Fe on Ti's site in cubic SrTiO3 (Pm-3m) (with the pure elements as reservoirs) was studied in r2SCAN with HSE06 band edges (remark: not checked against measurements), where its midgap formation energy equals 6.09 eV and its energetically most favorable charge state, Fermi level halfway between VBM and CBM equals -1 e. the solution-phase reaction H2O2 + Si(OH)(SiH3)3 → Si(OH)(OOH)(SiH3)2 + SiH4 (solvent: water) (solutes in molecular (undissociated) form, 1 M in pure water, implicit solvation only) was studied in DLPNO-CCSD(T)/CBS//B3LYP-D4 plus ωB97M-V/SMD solvation (remark: checked against only a few measurements), where its free-energy change ΔG from reactants to products at 25 °C equals -79.0 kJ mol⁻¹. Within ωB97M-V//ωB97X-D3(BJ), gaseous RuH2(CO)3⁺ (rearranged, cation of: tricarbonyldihydridoruthenium) is found to have a GS spin multiplicity of 2. Within harmonic transition-state theory on RPBE//rev-vdW-DF2, the reaction C6H6* → cyclo[CCHCHCHCHCH]* + H* on Si-terminated tetragonal MoSi2(112) precovered with 16.9 Si per nm² (lateral cell area: 1.24 nm²) (remark: the surface itself rearranges; the layer rearranges into a lower form than its reference; the layer has a lower arrangement that the search missed; counts from the reactant's rearranged layer; the top may be too high, as its layer is in a higher form than the reactant's; the reactant is unbound in this method, so this means little) is found to have a log10 of the forward rate coefficient in s⁻¹ at 200 °C of -5.4, a log10 of the forward rate coefficient in s⁻¹ at 300 °C of -2.4 and a log10 of the forward rate coefficient in s⁻¹ at 400 °C of -0.2. An O atom (bonded to 1 In, 1 Ga and 1 Zn; 3.51 Å from the defect) at interstitial H (charge +1; as a hydroxyl; nearest metals Ga at 2.4 Å, Ga at 2.7 Å, In at 2.8 Å, Ga at 3.1 Å and Ga at 3.4 Å) in amorphous In-Ga-Zn-O (In:Ga:Zn = 3:2:1) was studied in LAK on r2SCAN geometries (remark: such values missed their lab check; a learned potential made the glass), where its nuclear quadrupole coupling constant C_Q of ¹⁷O equals 3.53 MHz. Within r2SCAN-D4//ωB97X-D3(BJ), the gas-phase EI fragmentation pathway AlHCl + e⁻ → AlCl + H⁺ + 2e⁻ (remark: not checked against measurements) is found to have a thermodynamic threshold energy at 0 K of 15.35 eV. Within r2SCAN (VASP), Ga-site Ti at the (111) ESF in cubic gallium monoarsenide (F-43m) (defect charge of +1) is found to have a Bader charge of Ti at the site nearest the fault plane of 1.5 e, a distance from Ti on the site closest to the fault plane to its nearest As neighbor of 2.479 angstrom, a Ti off-site displacement (site nearest the fault plane) of 0.04 angstrom, a Bader charge on Ti in the bulk-like region far from the fault of 1.5 e, a shortest Ti–As bond length far from the fault of 2.477 angstrom and a distance of the Ti atom from its ideal site in the bulk-like region far from the fault of 0.01 angstrom. Within r2SCAN-D4//ωB97X-D3(BJ), the gas-phase dissociation IrCp(C2H4)2 → Ir(C2H4)2 + Cp (remark: not checked against measurements) is found to have a bond dissociation energy D_0 of 3.57 eV. Within r2SCAN-D4//ωB97X-D3(BJ), the gas-phase dissociation Ru(CO)3(py) → Ru(CO)2(py) + CO (py: pyridine) (remark: not checked against measurements) is found to have a bond dissociation energy D_0 of 1.96 eV. an adlayer of Me-amd on Si-terminated MnP-type RhSi(011) (axes b < a < c) (1.58 nm² cell, Me-amd: N,N'-dimethylacetamidinate) was studied in r2SCAN+rVV10//rev-vdW-DF2 (remark: not checked against measurements), where its average formation energy ΔE_form per adsorbed species at 4.4 adsorbates/nm², with gaseous CH4, NH3 and H2 as references equals 4.07 eV. a regular In-O bond near the interface of amorphous Al2O3 on bixbyite In2O3(001) (0.6 Å into the bixbyite In2O3 from interface 2, total charge 0, reaction: In-O + H2 → In-H + H-O) was studied in HISS (remark: one path at one site in one model; not checked against measurements), where its energy barrier from the initial state to the transition state equals 1.38 eV, its barrier height for the reverse reaction equals 0.12 eV and its energy of reaction (final minus initial state) equals 1.26 eV. the TS of the MoI3 + HI abstraction channel in the gas-phase reaction of H atoms with MoI4 (quartet path) was studied in ωB97X-D3(BJ), where its length of the breaking Mo–I bond equals 2.74 angstrom, its Mayer bond order of the scissile molybdenum–iodine bond equals 0.77, its incipient H–I bond distance equals 1.82 angstrom and its Mayer bond order of the incipient H···I bond equals 0.51. an O vacancy near the interface of amorphous HfO2 on amorphous InGaZnO4 (0.1 Å into the amorphous InGaZnO4 from interface 2, total charge +2, reaction: H in the O vacancy + H on a nearby anion → the vacancy + H2) was studied in HSE06 (remark: one path at one site in one model; not checked against measurements), where its barrier height for the reverse reaction equals 0.13 eV. the Hf + Hf system (two neutral atoms in free space) (lowest-lying state found, central collision (b = 0), energy in the centre-of-mass frame) was studied in scalar-relativistic PBE0 (remark: not checked against measurements; lacks spin-orbit coupling, which matters here), where its distance of closest approach at 1 eV equals 1.912 angstrom, its distance of closest approach at 3 eV equals 1.822 angstrom, its distance of closest approach at 10 eV equals 1.647 angstrom, its distance of closest approach at 30 eV equals 1.443 angstrom and its distance of closest approach at 100 eV equals 1.191 angstrom. An O atom (bonded to 2 In, 1 Ga and 1 Zn; 3.96 Å from the defect) at interstitial H (charge -1; as H on metal; nearest metals In at 1.9 Å, In at 1.9 Å, Ga at 2.8 Å, Ga at 2.8 Å and Zn at 3.2 Å) in amorphous form of InGaZnO4 was studied in r²SCAN (remark: such values missed their lab check; a learned potential made the glass; usually not the lowest form at this charge; includes a lasting rearrangement of the glass), where its nuclear quadrupole coupling constant C_Q of ¹⁷O equals -3.44 MHz and its asymmetry ηQ of the quadrupole coupling tensor equals 0.11. Within scalar-relativistic MP2, a two-atom system of uncharged Ba and Os in free space (lowest state found, E(AB) − E(A) − E(B)) (remark: not checked against measurements) is found to have an interatomic potential energy U(r) at r = 0.45 Å of 6178.3 eV, an interatomic potential energy U(r) at r = 0.5 Å of 4454.4 eV, an interatomic potential energy U(r) at r = 0.6 Å of 2469.4 eV, an interatomic potential energy U(r) at r = 0.7 Å of 1421.9 eV, an interatomic potential energy U(r) at r = 0.8 Å of 847.7 eV and an interatomic potential energy U(r) at r = 0.9 Å of 525.2 eV. the gas-phase oxidative addition CuCp + Si2H6 → Cu(SiH3)2Cp was studied in ωB97X-D3(BJ), where its Cu Hirshfeld charge (first reactant) equals 0.42 e, its length of the Si-Si bond of the second reactant that undergoes reaction equals 2.33 angstrom, its Si-Si Mayer bond order (reacting bond, second reactant) equals 0.95 and its partial atomic charge (Hirshfeld) on the reacting silicon of the second reactant equals 0.2 e. Within r2SCAN-D4/SMD//B3LYP-D4, the cleavage of the Si-Si bond in the silicon model cluster Si(SiH3)(OH)2-SiH3 by HF assisted by a second HF in water (associative reaction path, 1 M etchant as a preformed complex, 3 added explicit waters) (remark: this method missed its lab check) is found to have a free energy of activation ΔG_act (25 °C, max. rise from reactants or any prior minimum) of 71.8 kJ mol⁻¹ and a log10 k (Eyring, per bond, k in s⁻¹, 25 °C, 1 M preassociated etchant) of 0.2. Within HSE06 at r2SCAN's lattice, P on Si's site next to interstitial H in Si2N2O (Cmc21) (charge 0, C1 symmetry, local vibrational mode: the highest of 4, mainly a stretch of P-H) is found to have a harmonic frequency ω of 2358 1/cm. the Al/o-ZrO2/Al stack in short circuit ((001)-oriented Pca2_1 film, (111)-oriented metal) (8-cation-layer monodomain film, abrupt interfaces, face-centered cubic aluminum strained to match, cubic fluorite as the polarization reference) was studied in r2SCAN+rVV10 (remark: not checked against measurements), where its minimum principal strain of the electrode matched to the film (tensile positive) equals -6.5 % and its maximum principal strain of the electrode matched to the film (tensile positive) equals 3.7 %. Interstitial Mn (Mn(i)) in h-boron nitride (P6_3/mmc) (μi = μi(pure element) for every species) was studied in rev-vdW-DF2 with HSE06 band edges (remark: a lower state may be missing; not checked against measurements), where its midgap formation energy equals 3.80 eV and its energetically most favorable charge state, Fermi level halfway between VBM and CBM equals 1 e. Within r2SCAN+rVV10, Sr-doped polar orthorhombic HfO2 (Pca2₁) with Sr on 3.12% of cation sites and charge-compensating vacancies on 1.56% of O sites (fully relaxed, single Hf31SrO63 SQS) (remark: not checked against measurements) is found to have a unit-cell parameter a of 5.243 angstrom, a lattice constant b of 5.022 angstrom and a cell parameter c of 5.067 angstrom. gaseous ZnEt2(OH2)⁺ (doublet, cation of: aquadiethylzinc) was studied in ωB97X-D3(BJ), where its net atomic charge of zinc in the Hirshfeld scheme equals 0.55 e, its least positive Hirshfeld charge on one ethyl ligand equals 0.00 e, its most positive Hirshfeld charge on one ethyl ligand equals 0.20 e, its Hirshfeld charge on the aqua ligand equals 0.26 e, its Hirshfeld spin population on the Zn atom equals 0.10 and its lowest Hirshfeld spin population on one ethyl ligand equals 0.25. Within PBEsol ΔSCF on r2SCAN+rVV10 geometries, an O atom (in C2H7O2Si; bonded to O and Si) of the adsorbed product of the step O-SiMe2(NMe2)* + H2O2 → O-SiMe2(OOH)* + HNMe2 (earlier: SiMe2(NMe2)2 binds at O-H and loses NMe2 as HNMe2) on (101) surface of α-cristobalite SiO2 with a single-silanol density of 4.9 nm⁻² (surface coverage 0.61 nm⁻²) (remark: not checked against measurements; the product may have lower forms; less sure, as electrons probably drifted into a level that the hole pulls down) is found to have an O 1s BE shift (ref. O bound to H and O in H2O2 gas) of -2.11 eV.